Computed values

r2SCAN+rVV10 gives Y3InO (P1) a K0 of 58 GPa.
DFT (r2SCAN) predicts that MnCoRuGa (F-43m) has a K0 of 184 GPa.
DFT (r2SCAN) gives monoclinic Au4Ag3Pd2 (No. 12) a K0 of 142 GPa.
DFT (r2SCAN) predicts that antifluorite Mg2C has a K0 of 98 GPa. In the lab, it shows a bulk modulus of 87 GPa (cubic).
r2SCAN+rVV10 gives monoclinic CuC4N2H4Cl2 (No. 12) a K0 of 28 GPa.
r2SCAN+U gives orthorhombic V2O3F (No. 74) a K0 of 152 GPa.
DFT (r2SCAN) gives Ni6AlSb (P4/mmm) a K0 of 195 GPa.
DFT (r2SCAN) gives tetragonal In4Pd2Rh (No. 139) a K0 of 121 GPa.
DFT (r2SCAN) predicts that MnPt3 (Cmmm) has a K0 of 226 GPa.
r2SCAN+U+rVV10 predicts that C4H6FeO6 (P212121) has a K0 of 36 GPa.
DFT (r2SCAN) gives monoclinic Sr3P14 (No. 14) a K0 of 25 GPa.
r2SCAN+rVV10 predicts that monoclinic ScSb3S6 (No. 11) has a K0 of 35 GPa.
r2SCAN+rVV10 predicts that monoclinic Sn4Bi2Se7 (No. 12) has a K0 of 38 GPa.
DFT (r2SCAN) gives monoclinic Pd7La3Sb4 (No. 12) a K0 of 105 GPa.
DFT (r2SCAN) gives cubic AgNi4Sc (No. 216) a K0 of 166 GPa.
DFT (r2SCAN) gives cubic CoMn2Cr (No. 225) a K0 of 113 GPa.